Computed values

With SevenNet-l3i5 (machine-learned potential), we obtain for cubic Ca2ZrFeO6 (No. 225) a volume of 12.7 Å³/atom.

Calculations on α-quartz SiO2 (P3221) (-1.2% biaxial strain in the (0001) plane) with PBE yield a lowest optical phonon at the zone centre (negative if imaginary) of 119.0 cm⁻¹ and a mean electronic relative permittivity of 2.447. As measured, unstrained SiO2 (α-quartz, P3121) has an electronic permittivity of 2.4.